DFT results

At the BEEF-vdW level, a (10-10) film of Mg2Ir3Sb (about 8 Å thick (on the ordered crystal's own axes)) shows a density of states within about 0.2 eV of the Fermi level of 0.660 states/eV per atom. According to r2SCAN+SOC, the (110) face of BaSnNb2O8 (space group C2/m) (10.0 Å film) (remark: doubtful: it includes the strain energy of another functional's geometry) has a surface energy of 0.77 J/m2. According to DFT (PBEsol), MgZr3Rh4 (space group R-3m) has a density of states within about 0.4 eV of the Fermi level of 0.776 states/eV per atom. According to HSE06 hybrid DFT, MgSn4Se5 (space group C2/m) has a formation energy of -0.57 eV/atom. At the HSE06 hybrid DFT level, the (001) face of Zr2BN (space group Cmcm) (9.5 Å film) shows a density of states within about 0.2 eV of the Fermi level of 0.332 states/eV per atom. According to HSE06 hybrid DFT, a neutral Cd-on-Zn antisite (CdZn) in CdHg2ZnTe4 (space group P-4m2) (32-atom cell) has a mean outward shift of the defect site's first shell of neighbours of 0.130 Å and a largest shift of a host atom of 0.133 Å. According to DFT (PBEsol), Ta2Nb2CrN5 (space group I4mm) (remark: not the ground state) has a transverse speed of sound in a polycrystal of 3.732 km/s and an elastic Debye temperature of 572.5 K. According to r2SCAN+D3(BJ)-ATM, the (11-20) face of Ca5Mg (space group P-6m2) (7.6 Å film) has a calculated band gap of 0.00 eV. According to r2SCAN+D3(BJ), a free-standing 2D crystal of Zr2VSe6 (space group R-3) (1 layer) has a formation energy of -1.18 eV/atom. At the DFT (PBEsol) level, Mo substituting for Ga in chalcopyrite CuGaTe2 (space group I-42d) (1 in 10) shows a substitution energy of 2.65 eV. According to r2SCAN meta-GGA, NbPdGa (space group I4mm) has a density of states within about 0.2 eV of the Fermi level of 0.376 states/eV per atom and a mean Fermi velocity of 5.203 10⁵ m/s. At the OFR2 level, La2Ru2Ir2AsP3 (space group C2) shows a density of states within about 0.4 eV of the Fermi level of 0.486 states/eV per atom. According to r2SCAN meta-GGA, a Li dopant on a Hg site (LiHg) in HgZn2SSe2 (space group P3m1) (1 in 4) has a substitution energy of -1.58 eV. At the DFT (PBEsol) level, the (110) surface of ScHfIrCu (space group F-43m) (6.8 Å film) shows a density of states within about 0.2 eV of the Fermi level of 0.641 states/eV per atom. At the r2SCAN meta-GGA level, a Fe dopant on a Cu site (FeCu) in Mg2Cu3Ge (space group P63/mmc) (1 in 18) shows a density of states within about 0.4 eV of the Fermi level of 0.226 states/eV per atom, a spin polarisation near the Fermi level of -10.71 %, a net spin moment of the cell of 2.661 μB and a largest spin moment on one atom of 2.681 μB. According to HSE06 hybrid DFT, the (100) face of ScZr2Zn5 (space group I4/mmm) (8.9 Å film) has a calculated band gap of 0.00 eV. According to MACE-MPA-0 (machine-learned potential), an Au dopant on a Rh site (AuRh) in HfRh2Ga (space group P4/mmm) (1 in 16) has a substitution energy of 1.58 eV. According to HSE06 hybrid DFT, Cu2In2Te3S (space group C2) has an energy of mixing from CuInS2 and CuInTe2 in the I-42d structure of 21.90 meV/atom. At the HSE06 hybrid DFT level, the (11-20) face of In2AlN3 (space group P-3m1) (9.4 Å film) shows an ionization potential of 4.87 eV. According to DFT (PBEsol), SrCaF2 (space group R-3m) has a bulk modulus of 45 GPa. According to DFT (PBEsol), a Zn dopant on a Ni site (ZnNi) in LaNi2Al5 (space group Immm) (1 in 8) has a density of states within about 0.4 eV of the Fermi level of 0.345 states/eV per atom. At the DFT-LDA level, the (11-20) face of Zr3C (space group R-3m) (8.1 Å film) shows a work function of 3.44 eV. According to optB88-vdW, the (010) face of Sc2Pt4AlGe (space group Amm2) (5.3 Å film) (remark: doubtful: it includes the strain energy of another functional's geometry) has a surface energy of 1.86 J/m2. At the r2SCAN meta-GGA level, the (100) surface of Cu2BSe3 (space group Cmc21) (11.0 Å film) shows a work function of 5.44 eV.